Computed values

We ran HSE06 on LaV2ReO10 (I4/m) and found that its theoretical direct band gap is 4.37 eV and its theoretical SOC-corrected band gap is 4.29 eV.
When the (11-20) surface of LaPd5 (P6/mmm) is calculated with r²SCAN, the workfunction is 4.24 eV.